Computed values

FeNb2Ga2 (P4/mbm) was studied in r²SCAN, where its density equals 8.053 g/cm³, its mean distance to the nearest neighbour equals 2.508 Å, its lattice constant a equals 6.554 Å, its lattice constant c equals 3.659 Å and its mean distance from the Nb site to its 6 nearest neighbours equals 2.675 Å.

Within GGA-PBEsol, Ga3Al2N2P3 (Cm) is found to have an energy of formation of -0.50 eV/atom.

LuCoGa5 (P4/mmm) was studied in r²SCAN, where its volume equals 16.4 Å³/atom.

Within GGA-PBEsol, UHg2 (P6/mmm) (+1.2% isotropic strain within the (0001) plane) is found to have a strain normal to the (0001) plane of -0.844 %.

Within r²SCAN, Rb2SrCaAsP (Pm) is found to have a mean electron mass of 0.27 m_e.

Within rSCAN, TaMoN (P4/nmm) (+2% [001] uniaxial strain) is found to have a density of states within about 0.2 eV of the Fermi level of 0.249 states/eV per atom, an energy relative to the unstrained cell of 6.220 meV/atom and a uniaxial stress, positive in tension of 8.087 GPa.

Within PET-OMat-S (machine-learned potential), CaPb4S5 (I4/m) (remark: without LO-TO splitting) is found to have a top optical phonon of 211 cm-1.

Ti3Mo5 (Cmmm) was studied in optB88-vdW (remark: doubtful: it includes the strain energy of another functional's geometry), where its energy of formation equals -0.11 eV/atom.

CuCNTe (P63mc) was studied in GGA-PBEsol, where its bulk modulus equals 43 GPa.

Within DD-r2SCANH, C16H6S6 (C2/c) (at 1.5 GPa) is found to have a calculated band gap of 2.34 eV.

Within optB88-vdW, C2ZnN2 (I-42d) (at 4 GPa) is found to have a calculated band gap of 5.08 eV.

Na2ScH5 (P4/mmm) was studied in PET-OMAD-S (machine-learned potential) (remark: doubtful: the cell is unstable against strain in DFT), where its elastic constant C11 equals 34.53 GPa, its elastic constant C12 equals 1.52 GPa, its elastic constant C13 equals 3.83 GPa, its elastic constant C33 equals 83.15 GPa and its elastic constant C44 equals -13.46 GPa.